First-principles data

crystal; space group; theory; result
AlLa; Pbcm, orthorhombic; DFT (r2SCAN); "closest Al–Al contact distance 2.76 Å; nearest-neighbour La–Al distance 3.23 Å"
C₁₈H₁₅ClO₄; P2₁, monoclinic; r2SCAN+rVV10; "nearest-neighbour C–H distance 1.08 Å; nearest-neighbour C–O distance 1.21 Å; closest C–C contact distance 1.38 Å; nearest-neighbour C–Cl distance 1.73 Å"
HfIrAl5; P4/mmm; DFT (r2SCAN); "nearest-neighbour Ir–Al distance 2.50 Å; closest Al–Al contact distance 2.73 Å; nearest-neighbour Hf–Al distance 2.89 Å"
Au₃Pt₂; R3̄m, rhombohedral; DFT (r2SCAN); "closest Pt–Pt contact distance 2.79 Å; closest Au–Au contact distance 2.84 Å"
SnAg₂Pd₅; I4/mmm, tetragonal; DFT (r2SCAN); "closest Pd–Pd contact distance 2.77 Å; nearest-neighbour Pd–Sn distance 2.77 Å; nearest-neighbour Pd–Ag distance 2.81 Å"
CsZnIn2Br5; I4/mcm; r2SCAN+rVV10; "nearest-neighbour Zn–Br distance 2.41 Å; nearest-neighbour In–Br distance 3.26 Å; nearest-neighbour Cs–Br distance 3.67 Å"
UOI₃; C2/m, monoclinic; r2SCAN+rVV10; "nearest-neighbour U–O distance 2.19 Å; nearest-neighbour U–I distance 2.88 Å"
Pt₆La₂BSb; Cm, monoclinic; DFT (r2SCAN); "nearest-neighbour Pt–B distance 2.10 Å; nearest-neighbour Pt–Sb distance 2.58 Å; nearest-neighbour La–Pt distance 2.91 Å"
C10H6Br4Cl2CoN2; P-4b2; r2SCAN+rVV10; "nearest-neighbour C–H distance 1.08 Å; nearest-neighbour C–N distance 1.34 Å; closest C–C contact distance 1.38 Å; nearest-neighbour C–Br distance 1.89 Å; nearest-neighbour Co–N distance 2.16 Å; nearest-neighbour Co–Cl distance 2.47 Å"
SrYGa4; I-4m2; DFT (r2SCAN); "closest Ga–Ga contact distance 2.42 Å; nearest-neighbour Y–Ga distance 3.25 Å; nearest-neighbour Sr–Ga distance 3.28 Å"
HfCoNaS₃; P2₁/m, monoclinic; DFT (r2SCAN); "nearest-neighbour Co–S distance 2.31 Å; nearest-neighbour Hf–S distance 2.52 Å; nearest-neighbour Na–S distance 2.87 Å"
UTl₂Te₂Br₂; P1̄, triclinic; r2SCAN+rVV10; "nearest-neighbour U–Br distance 2.74 Å; nearest-neighbour U–Te distance 2.99 Å; nearest-neighbour Tl–Te distance 3.27 Å"
PaCd₂Na₃S₆; C2/m, monoclinic; DFT (r2SCAN); "nearest-neighbour Pa–S distance 2.66 Å; nearest-neighbour Cd–S distance 2.74 Å; nearest-neighbour Na–S distance 2.86 Å"
MoNb₆Ti₂; P1̄, triclinic; DFT (r2SCAN); "nearest-neighbour Nb–Mo distance 2.75 Å; closest Nb–Nb contact distance 2.76 Å; nearest-neighbour Ti–Nb distance 2.81 Å"
IrNiTa₂; I4/mmm, tetragonal; DFT (r2SCAN); "nearest-neighbour Ta–Ir distance 2.76 Å; nearest-neighbour Ta–Ni distance 2.76 Å"
AlTa3S6; P63/mcm; DFT (r2SCAN); "nearest-neighbour Al–S distance 2.41 Å; nearest-neighbour Ta–S distance 2.48 Å"
TaLaN₃; C2/m, monoclinic; DFT (r2SCAN); "closest N–N contact distance 1.37 Å; nearest-neighbour Ta–N distance 1.88 Å; nearest-neighbour La–N distance 2.40 Å"
Ba₂SeCl₂; P3̄m1, trigonal; r2SCAN+rVV10; "nearest-neighbour Ba–Cl distance 3.08 Å; nearest-neighbour Ba–Se distance 3.37 Å"
C₁₃H₁₃NO₃; P1̄, triclinic; r2SCAN+rVV10; "nearest-neighbour C–H distance 1.07 Å; nearest-neighbour C–O distance 1.21 Å; closest C–C contact distance 1.36 Å; nearest-neighbour C–N distance 1.38 Å"
RhRu₂Y₃; Cmmm, orthorhombic; DFT (r2SCAN); "nearest-neighbour Y–Ru distance 2.92 Å; nearest-neighbour Y–Rh distance 2.95 Å"
Bi₂Sn₂Hg; I4/mmm, tetragonal; r2SCAN+rVV10; "nearest-neighbour Sn–Bi distance 3.07 Å; nearest-neighbour Hg–Bi distance 3.93 Å"
Na8TiP4; Fd-3m; DFT (r2SCAN); "nearest-neighbour Ti–P distance 2.41 Å; nearest-neighbour Na–Ti distance 2.90 Å; nearest-neighbour Na–P distance 2.94 Å"
InYLa₂; I4/mmm, tetragonal; DFT (r2SCAN); "closest La–La contact distance 3.43 Å; nearest-neighbour Y–In distance 3.43 Å"
MnB₂I₈; C2/m, monoclinic; r2SCAN+U+rVV10; "nearest-neighbour B–I distance 2.22 Å; nearest-neighbour Mn–I distance 2.86 Å"
Sn₄CoFe; I422, tetragonal; DFT (r2SCAN); "nearest-neighbour Fe–Co distance 2.66 Å; nearest-neighbour Fe–Sn distance 2.79 Å"
NbAgBr₆; R3̄, rhombohedral; r2SCAN+rVV10; "nearest-neighbour Nb–Br distance 2.53 Å; nearest-neighbour Ag–Br distance 2.81 Å"
AuPd₂Te₄; C2/m, monoclinic; r2SCAN+rVV10; "nearest-neighbour Pd–Te distance 2.71 Å; nearest-neighbour Au–Te distance 2.80 Å"
MoTa₂Ti₃B₄; Amm2, orthorhombic; DFT (r2SCAN); "closest B–B contact distance 1.80 Å; nearest-neighbour Mo–B distance 2.39 Å; nearest-neighbour Ta–B distance 2.40 Å; nearest-neighbour Ti–B distance 2.40 Å"
CoLa₂CaSr; P4/mmm, tetragonal; DFT (r2SCAN); "nearest-neighbour La–Co distance 2.69 Å; nearest-neighbour Sr–Co distance 3.13 Å; nearest-neighbour Sr–Ca distance 3.81 Å"
Ga₆NbZr; P4/mmm, tetragonal; DFT (r2SCAN); "closest Ga–Ga contact distance 2.71 Å; nearest-neighbour Nb–Ga distance 2.71 Å; nearest-neighbour Zr–Ga distance 2.71 Å"
ScCaSb; I4/mmm, tetragonal; r2SCAN+rVV10; "nearest-neighbour Sc–Sb distance 3.07 Å; nearest-neighbour Ca–Sb distance 3.22 Å"
NpScSr₂S₆; P2₁/c, monoclinic; DFT (r2SCAN); "nearest-neighbour Sc–S distance 2.56 Å; nearest-neighbour Np–S distance 2.59 Å; nearest-neighbour Sr–S distance 2.99 Å"